Computed values

r2SCAN gives a (010)-oriented orthorhombic Mg₂Cu surface [Fddd, no. 70] (8.9 Å thick) a DOS within ~0.2 eV of EF of 0.382 states/eV per atom.